r2SCAN predicts that Nb$_4$Ta$_2$Mo [No. 12] has a mass per unit volume of 11.15 g cm⁻³, a nearest-neighbor distance averaged over all atoms of 2.775 Å, an a of 10.35 Å, a cell parameter along the b axis of 3.271 Å, a unit-cell parameter c of 7.391 Å and a β (conventional cell) of 99.06 °. r2SCAN gives Mn$_3$TaHf$_2$ [No. 166] a mass per unit volume of 12.07 g cm⁻³, a nearest-neighbor distance averaged over all atoms of 2.666 Å, an a of 5.257 Å, a unit-cell parameter c of 12.12 Å and an average distance from the Ta site to its 6 nearest neighbors of 2.526 Å. PBEsol predicts that EuNiSnGe2 [I4mm] has a mass per unit volume of 8.007 g cm⁻³, a nearest-neighbor distance averaged over all atoms of 2.555 Å, an a of 4.436 Å, a unit-cell parameter c of 10.01 Å and an average distance from the Eu site to its 17 nearest neighbors of 3.366 Å. r2SCAN predicts that Sn$_2$CdPb$_5$Te$_8$ [No. 8] has a mass per unit volume of 7.480 g cm⁻³, a nearest-neighbor distance averaged over all atoms of 3.171 Å, an a of 29.84 Å, a cell parameter along the b axis of 4.553 Å, a unit-cell parameter c of 7.899 Å and a β (conventional cell) of 95.23 °. HSE06 gives VMgSbO$_6$ [No. 8] a mass per unit volume of 4.620 g cm⁻³, a nearest-neighbor distance averaged over all atoms of 1.829 Å, an a of 9.534 Å, a cell parameter along the b axis of 3.727 Å, a unit-cell parameter c of 6.517 Å and a β (conventional cell) of 114.6 °. r2SCAN predicts that SnLi$_2$MgSe$_4$ [No. 82] has a mass per unit volume of 3.799 g cm⁻³, a nearest-neighbor distance averaged over all atoms of 2.550 Å, an a of 5.982 Å, a unit-cell parameter c of 11.55 Å and an average distance from the Li site to its 4 nearest neighbors of 2.566 Å. When SnLi2MgSe4 (orthorhombic) is measured, the density is 3.867 g/cm³ (calculated from X-ray cell). r2SCAN gives ScAg2SbS4 [P2/m] a mass per unit volume of 5.215 g cm⁻³, a nearest-neighbor distance averaged over all atoms of 2.675 Å, an a of 6.651 Å, a cell parameter along the b axis of 3.850 Å, a unit-cell parameter c of 6.765 Å and a β (conventional cell) of 110.2 °. HSE06 predicts that MgBa$_4$O$_5$ [No. 87] has a mass per unit volume of 5.799 g cm⁻³, a nearest-neighbor distance averaged over all atoms of 2.419 Å, an a of 8.320 Å, a unit-cell parameter c of 5.407 Å and an average distance from the Mg site to its 6 nearest neighbors of 2.398 Å. r2SCAN predicts that In$_{11}$Hf$_5$ [No. 99] has a mass per unit volume of 10.25 g cm⁻³, a nearest-neighbor distance averaged over all atoms of 3.053 Å, an a of 4.334 Å, a unit-cell parameter c of 18.59 Å and an average distance from the Hf site to its 12 nearest neighbors of 3.132 Å. r2SCAN gives Ga$_2$SbAs [No. 31] a mass per unit volume of 5.432 g cm⁻³ and a nearest-neighbor distance averaged over all atoms of 2.504 Å. r2SCAN predicts that W$_5$Mn$_2$ [No. 12] has a mass per unit volume of 16.24 g cm⁻³, a nearest-neighbor distance averaged over all atoms of 2.670 Å, an a of 9.705 Å, a cell parameter along the b axis of 3.146 Å, a unit-cell parameter c of 6.962 Å and a β (conventional cell) of 98.17 °. r2SCAN+rVV10 predicts that SiSbTe₃ [P1] has a mass per unit volume of 5.931 g cm⁻³, a nearest-neighbor distance averaged over all atoms of 2.811 Å, an a of 7.046 Å, a cell parameter along the b axis of 7.066 Å and a unit-cell parameter c of 10.62 Å. r2SCAN predicts that Al$_2$Cu$_2$PtIrHf$_2$ [No. 42] has a mass per unit volume of 12.37 g cm⁻³, a nearest-neighbor distance averaged over all atoms of 2.608 Å, an a of 8.794 Å, a cell parameter along the b axis of 8.835 Å and a unit-cell parameter c of 12.79 Å. rev-vdW-DF2 gives ZrOI2 [R3m] a mass per unit volume of 6.208 g cm⁻³, a nearest-neighbor distance averaged over all atoms of 2.637 Å, an a of 3.727 Å, a unit-cell parameter c of 24.08 Å and an average distance from the Zr site to its 3 nearest neighbors of 2.152 Å. r2SCAN gives TaCoNi2 [Pmmn] a mass per unit volume of 12.47 g cm⁻³, a nearest-neighbor distance averaged over all atoms of 2.501 Å, an a of 4.120 Å, a cell parameter along the b axis of 5.053 Å, a unit-cell parameter c of 4.571 Å and a shortest Ni–X distance (X any atom) of 2.491 Å. r2SCAN predicts that TiMo$_2$Hf$_2$O$_{10}$ [No. 160] has a mass per unit volume of 8.289 g cm⁻³, a nearest-neighbor distance averaged over all atoms of 2.117 Å, an a of 3.500 Å, a unit-cell parameter c of 42.86 Å and an average distance from the Mo site to its 8 nearest neighbors of 2.139 Å.